DFT results

Crystal & Case & Theory & Remark & Removal energy at the easiest site found, with any ligands taken from the surface [eV] \\
\hline
initially bare Mo(211), after adsorbing 8.3 Br per nm² & removal of one surface atom as MoBr5(g), 0.97 nm² cell & r2SCAN+rVV10 & not checked against measurements; an upper bound; r2SCAN+rVV10's magnetism here may be an artefact & 11.06 \\
initially bare (100) surface of ZrN after N→O exchange of 7.2 per nm² & removal of one surface atom as Zr(g), cell area 0.84 nm² & rev-vdW-DF2//r2SCAN+rVV10 & not checked against measurements; an upper bound & 7.33 \\